Task: estimate the rev-vdW-DF2//r2SCAN+rVV10 result for the reaction [C2H3O2]* + Ru(EtCp)2 → EtCp* + [C2H3O2]Ru(EtCp) (Ru(EtCp)2 = bis(ethylcyclopentadienyl)ruthenium) at a full inhibitor layer of acetic acid (bound by AcOH + OH* → C2H3O2* + H2O; 3.4 per nm²) on amorphous SiO$_{2}$ surface with an OH density of 4.1 nm⁻² (supercell area of 1.45 nm²) (remark: not checked against measurements; from a constrained structure, not a true saddle; one patch of a glass that a learned potential made; the slab has a lower form).
Answer: TS energy relative to separated reactants 2.23 eV and activation energy E$_{a}$ referenced to the adsorbed state 2.97 eV

Task: estimate the optB88-vdW//r2SCAN+rVV10 result for the reaction [C2F3O2]* + MoO2Cl2 → Cl* + [C2F3O2]MoO2Cl at a full inhibitor layer of CF3COOH (bound by CF3COOH + NH2* → C2O2F3* + NH3; 3.4 per nm²) on amorphous Si$_{3}$N$_{4}$ surface with 4.3 NH$_{2}$ nm⁻² and 4.3 NH nm⁻² (supercell area of 1.16 nm²) (remark: not checked against measurements; its edge-sharing tetrahedra may be unusually reactive; one patch of a glass that a learned potential made; the slab has a lower form).
Answer: TS energy relative to separated reactants 1.25 eV, activation energy E$_{a}$ referenced to the adsorbed state 2.07 eV, reaction energy to the adsorbed products, relative to the separated reactants 0.15 eV and reaction energy from the separated reactants to the separated products 0.79 eV

Q: What does rev-vdW-DF2//r2SCAN+rVV10 give for the reaction MoCl5 → MoCl4* + Cl* at a full inhibitor layer of aniline (bound by aniline → C6H6N* + ½ H2; 1.9 per nm²), less one molecule per cell, on bare Ru(0001) (1.57 nm² cell) (remark: not checked against measurements; an unconfirmed saddle; other bonds change too)?
A: The TS energy relative to separated reactants is -5.34 eV, the activation energy E$_{a}$ referenced to the adsorbed state is 0.11 eV and the shift of the transition-state energy by the inhibitor, inhibited less uninhibited surface, each at its best site is -0.26 eV.

Task: estimate the rev-vdW-DF2//r2SCAN+rVV10 result for the reaction O-H* + MoO2Br2 → O-MoO2Br* + HBr at a full inhibitor layer of aniline (bound by aniline + OH* → C6H6N* + H2O; 4.5 per nm²), less one molecule per cell, on amorphous Al$_{2}$O$_{3}$ surface with an OH density of 7.2 nm⁻² (supercell area of 1.11 nm²) (remark: not checked against measurements; from a constrained structure, not a true saddle; one patch of a glass that a learned potential made; the products lie above the transition state; the slab has a lower form).
Answer: TS energy relative to separated reactants 0.61 eV and shift of the transition-state energy by the inhibitor, inhibited less uninhibited surface, each at its best site 1.36 eV